Calculated properties

When the (11-20) surface of Ta2GaC MAX phase (space group P63/mmc) (6.2 Å film) is calculated with DFT (PBEsol), the average nearest-neighbour interatomic distance is 2.243 Å, the slab thickness between the outermost nuclei is 4.614 Å and the smallest interatomic separation is 2.051 Å.